Computed values

At the DFT (r2SCAN) level, La2Y3Au2 (space group C2/m) shows a d ln M/d ln V of 1.43 and a bulk modulus of 50.3 GPa.
At the DFT (r2SCAN) level, Rh3V2 (space group Immm) shows a reflectivity at 450 nm of 70 %, a reflectivity at 550 nm of 70 %, a reflectivity at 633 nm of 66 % and a reflectivity at 650 nm of 65 %.